{"compound": "famatinite (Cu3S4Sb)", "system": "Co incorporated on the Sb sublattice (CoSb), substituted fraction x = 1/4", "method": "HSE06", "maximum site-projected spin moment [μB]": 2.208}
{"compound": "vanadium(IV) oxyfluoride", "space_group": "Imm2", "method": "HSE06+D3", "maximum site-projected spin moment [μB]": 1.076}
{"compound": "CrRbSe2", "space_group": "P-3m1", "system": "(11-20) facet, 7.6 Å slab", "method": "rSCAN", "maximum site-projected spin moment [μB]": 3.277}
{"compound": "SrNi4O8", "space_group": "R-3m", "method": "LDA", "remark": "doubtful: the moment doesn't fit the electron count, so bands are partly filled on this k-mesh", "maximum site-projected spin moment [μB]": 1.041}